{"compound": "Y4Au3Sb", "space_group": "I4/mmm", "method": "HSE12s", "density of states N(E) averaged over approximately EF ± 0.2 eV [states/eV per atom]": 0.549}
{"compound": "BaMoSbO6", "space_group": "P-31c", "method": "HSE06", "calculated band-gap energy [eV]": 0.00}
{"compound": "HfZr2S3Te3", "space_group": "Cm", "system": "+1.2% biaxial strain in the (001) plane", "method": "r2SCAN+D3(BJ)", "longest S bond length in the first coordination shell [Å]": 2.618, "relative change in the (001) interplanar spacing [%]": -0.672}
{"compound": "PbSn2HgSe4", "space_group": "Cmmm", "method": "HSE06", "density of states N(E) averaged over approximately EF ± 0.2 eV [states/eV per atom]": 0.071}
{"compound": "Ba4AsI5", "space_group": "Immm", "method": "r2SCAN", "calculated min. direct gap [eV]": 1.815}
{"compound": "Pb2TiO4", "space_group": "I4/mmm", "system": "on the lattice of Ca2TiO4", "method": "r2SCAN", "hole conductivity effective mass (directional harmonic mean) [m0]": 0.392}
{"compound": "CdS", "space_group": "R3m", "system": "at 1.5 GPa", "experiment": "CdS (wurtzite, P63mc) at ambient pressure: band gap 2.42 eV (at Γ)", "method": "LDA", "calculated min. direct gap [eV]": 0.928}
{"compound": "YSc2GaN4", "space_group": "P1", "system": "Cm order with 46% unlike pairs", "method": "HSE06", "energy per atom referenced to the Cm-ordered phase with 54% unlike pairs [meV per atom]": 21.09}
{"compound": "rock-salt WC", "method": "MS1", "density of states N(E) averaged over approximately EF ± 0.2 eV [states/eV per atom]": 0.526, "average Fermi velocity [10⁵ m/s]": 7.478, "relative energy E_rel vs. the WC-type polymorph [meV per atom]": 508.4}
{"compound": "FeS", "space_group": "P-6m2", "system": "on the lattice of TiS", "experiment": "unstrained FeS (hexagonal): ordered moment 4 μB (for Fe, neutron diffraction)", "method": "HSE06", "density of states N(E) averaged over approximately EF ± 0.2 eV [states/eV per atom]": 0.100, "spin polarization near EF [%]": -64.87, "largest local magnetic moment (spin contribution) [Bohr magnetons]": 3.633}
{"compound": "CrIr", "space_group": "P4/mmm", "method": "r2SCAN", "remark": "doubtful: a missing or small moment may come from starting with too little spin, or none", "density of states N(E) averaged over approximately EF ± 0.2 eV [states/eV per atom]": 0.831, "average Fermi velocity [10⁵ m/s]": 4.521, "G_VRH [GPa]": 191.4, "Young's modulus (Voigt–Reuss–Hill average) [GPa]": 482.7, "c11 [GPa]": 704.7, "c12 [GPa]": 79.76}
{"compound": "Ba5Ga5Sn", "space_group": "P-6m2", "system": "+3.6% biaxial strain in the (0001) plane", "method": "LDA", "density of states N(E) averaged over approximately EF ± 0.4 eV [states/eV per atom]": 0.429, "avg. in-plane stress (+ = tension) [GPa]": 1.619}
{"compound": "LaPtPd2Ga2", "space_group": "Cmmm", "system": "-1.2% biaxial strain in the (010) plane", "method": "r2SCAN", "a [Å]": 5.563, "b [Å]": 9.847, "c [Å]": 3.952, "crystal density [g/cm³]": 10.53, "mean NN distance [Å]": 2.668, "d_min(Ga–first shell) [Å]": 2.551}
{"compound": "MgC2", "space_group": "C2/m", "method": "PBEsol", "hole conductivity effective mass (directional harmonic mean) [m0]": 1.429}
{"compound": "BaPbRhGe2", "space_group": "I4mm", "method": "PBEsol", "remark": "without LO-TO splitting", "highest Γ-point phonon frequency [cm^-1]": 219}
{"compound": "WIr5", "space_group": "Amm2", "system": "+2.4% biaxial strain in the (100) plane", "method": "PBEsol", "cell volume per atom [Å³/atom]": 14.8}